Compound & Symmetry & System & Theory & Work function [eV] \\
\hline
NNbTa(11-20) surface & P3m1, #156 & 6.2 Å thin film & rev-vdW-DF2 & 3.93 \\